PBEsol+DMFT run on Fe2Co4Si3Ge (Pmm2), -2% uniaxial strain along [001] finished: long-time d-shell moment in the paramagnet (maximum over sites) = 1.733 μ_B, largest instantaneous d-shell magnetic moment = 2.250 μ_B